DFT (r2SCAN) predicts that Ta8Nb3W2 (103) (#2) has an E_surf of 2.64 J m-2.
DFT (r2SCAN) predicts that Fe4Si (I4/m) has a mean atomic volume of 11.6 Å³ per atom.
DD-RSH-CAM predicts that Al4SiO8 (#12) has a calculated band-gap energy of 8.89 eV. Experiment gives Al4SiO8 (mullite, Pbam) a band gap of 7.7 eV (single crystal, 2:1-mullite).
RPBE predicts that MgHg4Te5 (#119) (remark: relaxed again to a volume 10% larger than its try's) has a hydrogen adsorption energy calculated with the RPBE functional of 0.92 eV.
DFT (r2SCAN) gives Ti3Nb3Sn2 (#155) a mean atomic volume of 18.3 Å³ per atom.
r2SCAN (on a learned potential's structures, which DFT didn't relax again where its forces were small, with any size correction from that potential's own relaxations) predicts that Ca3Hf2O7 (#36) (remark: here with no correction for the supercell's size) has an O vacancy migration barrier along the lowest-energy path of 0.82 eV.
r2SCAN+U predicts that TiVO4 (#13) has a net magnetic moment μ of 0.17 μB/atom.
DFT (r2SCAN) gives Ga2Ti2O7 (100) (#14) an E_surf of 0.81 J m-2.
DFT (r2SCAN) gives Ba3NiRuIrO9 (#164) a mean atomic volume of 13.5 Å³ per atom.
DFT (r2SCAN) predicts that K2CdO2 (Pbcn) has a density ρ of 3.88 g cm⁻³, an E_hull (compound itself excluded from the hull) of -22 meV/atom and an E_coh per atom of 2.99 eV/atom.
DFT (r2SCAN) gives In2Cr3O8 (#12) a mean atomic volume of 11.1 Å³ per atom.
DFT (r2SCAN) predicts that P as a dilute alloying solute in Zr7N8 (#2) has a solution energy of P of 1.47 eV, a solution energy of P referenced to its chemical potential at saturation of 1.65 eV and a ΔV per P atom of 9.9 Å³.
r2SCAN+rVV10 predicts that the (010) surface of Ag2SnSeS2 (Imm2) has an E_surf of 0.39 J m-2.
r2SCAN+rVV10 predicts that PbGe2I6 (#166) has a net magnetic moment μ of 0.00 μB/atom.
r2SCAN+rVV10 gives HgZn3S4 (#31) a net magnetic moment μ of 0.00 μB/atom.
hybrid DFT (HSE06) gives CaHf(BO3)2 (#148) a calculated E_g (direct) of 6.99 eV and a calculated fundamental gap including spin–orbit effects of 6.98 eV.
HSE06 (on a learned potential's structures, which DFT didn't relax again where its forces were small, with any size correction from that potential's own relaxations, and in HSE06's lattice) gives tetragonal zircon bismuth vanadium tetraoxide (#141) (ion: Li, by: interstitial, directions: 1) a lowest barrier to long-range interstitial Li migration with the HSE06 hybrid functional of 0.04 eV.
DFT (r2SCAN) predicts that Lu4TiN5 (#71) has a mean atomic volume of 12.4 Å³ per atom.
DFT (r2SCAN) gives Sr16Al24O48Se3I (F-43m) a calculated band-gap energy of 0.00 eV.
DFT (r2SCAN) predicts that a neutral O vacancy (V_O) in Ba3La2O6 (#164) has a total magnetic moment change ΔM upon vacancy formation of 1.08 Bohr magnetons.
DFT (r2SCAN) predicts that EuOs2P2 (#139) has a compression modulus of 94 GPa.
DFT (r2SCAN) gives MgPd6Al8 (#148) a calculated band-gap energy of 0.00 eV.
DFT (r2SCAN) predicts that the (21-31) surface of Zr2Mn3Ni (R-3m) has a WF of 3.61 eV.
DFT (r2SCAN) predicts that Co2MnGe (Cmcm) has a shear modulus μ of 103 GPa and a Young's modulus of elasticity of 264 GPa.